Calculated properties

At the DFT (r2SCAN) level, the point defect Pb_Ga in RhCoZnGa in F-43m (1 in 8) shows a D(E) averaged from about 0.4 eV below to about 0.4 eV above E_F of 0.445 states/eV per atom.
According to TM, the point defect B_i (q = 0) in Sc4Sb3Te in Cmmm (32-atom cell) has a D(E) averaged from about 0.4 eV below to about 0.4 eV above E_F of 0.387 states/eV per atom.
According to r2SCAN+rVV10, the point defect Li_i (q = 0) in TiCo2Se3 in P21/m (24-atom cell) has a D(E) averaged from about 0.4 eV below to about 0.4 eV above E_F of 0.363 states/eV per atom, an electron spin polarization in an energy window around E_F of -68.80 %, a net spin magnetisation per cell of 14.23 μ_B and a max. atomic spin moment m_s of 1.873 μ_B.
According to DFT (PBEsol), the point defect V_Sr (q = 0) (3-fold site) in Sr5BiAs2 in I4/mcm (32-atom cell) has a D(E) averaged from about 0.4 eV below to about 0.4 eV above E_F of 0.259 states/eV per atom.